Compound  Symmetry  System  Functional  Remark  Surface formation energy [J m⁻²]
NbVMo3  Cmcm  (001) slab, film 8.8 angstroms in thickness  HSE06 hybrid DFT  doubtful: it includes the strain energy of another functional's geometry  2.94
TlNbOF4  C2  (100) surface, 13.9 Å film  HSE06 hybrid DFT  doubtful: it includes the strain energy of another functional's geometry  0.10
LaYIrGa  Amm2  (010) slab, film 10.4 angstroms in thickness  BLYP  doubtful: it includes the strain energy of another functional's geometry  0.85
Sr2SiF8  C2/m  (001) slab, film 4.4 angstroms in thickness  DFT (PBEsol)  -  0.32